{"compound": "Fe5O8", "space_group": "C2", "method": "DFT-r2SCAN", "formation energy [eV per atom]": -1.49}
{"compound": "V-Mn-Co-Al compound VMnCoAl", "space_group": "P42/mmc", "method": "DFT-PBE", "formation energy [eV per atom]": -0.38}
{"compound": "CsRbSe (cesium rubidium selenide)", "space_group": "P4/mmm", "method": "r2SCAN+rVV10", "formation energy [eV per atom]": -1.28}
{"compound": "SCl4", "space_group": "P2/c", "method": "r2SCAN+D4", "formation energy [eV per atom]": -0.23}
{"compound": "FeCl3 (iron chloride)", "space_group": "Cm", "method": "r2SCAN+rVV10", "formation energy [eV per atom]": -1.11, "expt.": "FeCl3 (molysite, R-3): formation enthalpy = -399.5 kJ/mol (298.15 K)"}
{"compound": "BaZrTeO6", "space_group": "P-6c2", "method": "DFT-r2SCAN", "formation energy [eV per atom]": -2.53}
{"compound": "CsScMo2O8 (cesium scandium molybdenum oxide)", "space_group": "P-3m1", "method": "r2SCAN+U", "formation energy [eV per atom]": -2.50}
{"compound": "BaBiAuO2", "space_group": "P21/m", "method": "r2SCAN+rVV10", "formation energy [eV per atom]": -1.53}